Calculated properties

As on the Si site at the (114)[1-10] symmetric tilt grain boundary in C11b MoSi2, substituting for Si 3.5 Å from the boundary plane, one solute atom per 0.81 nm² by r2SCAN (remark: not checked against measurements) => impurity segregation energy with respect to a substitutional lattice site in bulk MoSi2 (negative if bound) -0.16 eV